{"formula": "Ga1 In2 P3", "sg": "I-4m2, no. 119", "xc": "TASK", "hole conductivity effective mass (directional harmonic mean) [m₀]": 0.233}
{"formula": "Cl1 Cu3 S3 Te1", "sg": "R3m, no. 160", "case": "ε_biax = +3% in the (0001) plane, all other strains zero", "xc": "DFT-r2SCAN", "remark": "doubtful", "hole conductivity effective mass (directional harmonic mean) [m₀]": 0.666}
{"formula": "S1 Se1 W1", "case": "two-dimensional crystal", "xc": "GFN1-xTB (tight binding)", "hole conductivity effective mass (directional harmonic mean) [m₀]": 0.770}
{"formula": "WMoS4", "sg": "P-6m2", "case": "+1.5% biaxial strain in the (0001) plane", "xc": "GFN1-xTB (tight binding)", "remark": "doubtful: it relaxed to a cell whose proportions differ from the given one's by over 8%", "hole conductivity effective mass (directional harmonic mean) [m₀]": 0.675, "ΔE vs. the undeformed cell [meV per atom]": 5.033, "mean in-plane stress (negative in compression) [GPa]": 3.036}
{"formula": "Ba2 O6 Sc1 Ta1", "sg": "P4/mmm, no. 123", "xc": "DFT-r2SCAN", "remark": "doubtful", "hole conductivity effective mass (directional harmonic mean) [m₀]": 1.658}
{"formula": "cubic double perovskite Ba2BiSbO6", "case": "biaxial ε_∥ = -1.2%, (001) plane", "xc": "PBEsol+D3", "remark": "doubtful", "hole conductivity effective mass (directional harmonic mean) [m₀]": 0.669}
{"formula": "Al2 La1 O6 Y1", "sg": "I-42m, no. 121", "case": "-1.2% [100] uniaxial strain", "xc": "DFT (LDA)", "hole conductivity effective mass (directional harmonic mean) [m₀]": 0.989}
{"formula": "Hf1 O8 Si2 Zr1", "sg": "I-4, no. 82", "case": "-1% [001] uniaxial strain", "xc": "DFT-PBE", "remark": "doubtful", "hole conductivity effective mass (directional harmonic mean) [m₀]": 1.451}